Task: estimate the HSE06, of the electrons alone, at long wavelengths result for Gd₂MgZrO₆ [P2₁/c].
Answer: birefringence 0.055 and refractive index 2.001

Task: estimate the r2SCAN+rVV10 result for CsAg2Cd4 [I4/mcm].
Answer: bulk modulus 45 GPa

Q: What does DFT (r2SCAN) give for Zr₁₅GeO₃₂ [I4̄2m]?
A: The magnetic moment is 0.0 μB per atom.

Q: What does DFT (r2SCAN) give for a Hᵢ center in ScMo₃B₈ [Fmmm]?
A: The binding energy of one added H atom is -1.97 eV, the volume that one added H atom takes up is 4.4 Å³ and the change of the cell's net moment with one H atom added is 0.43 μB.

Task: estimate the r2SCAN+rVV10 result for Ba₃B₁₄ [P4/mmm].
Answer: density 4.34 g/cm³, energy above competing phases 24 meV/atom, cohesive energy 6.05 eV/atom and states at Fermi level 0.05 per eV per atom

Task: estimate the hybrid DFT (HSE06) result for Ag₅Au₂In₅(SO₄)₁₂ [P1̄].
Answer: magnetic moment 0.0 μB per atom

Task: estimate the DFT (r2SCAN) result for HfTaCo₃Ga [Cmc2₁].
Answer: density 12.27 g/cm³, energy above competing phases 135 meV/atom, cohesive energy 5.47 eV/atom and states at Fermi level 0.86 per eV per atom

Task: estimate the DFT (r2SCAN) result for FeNiSi₄ [I4₁/amd].
Answer: formation energy -0.3 eV per atom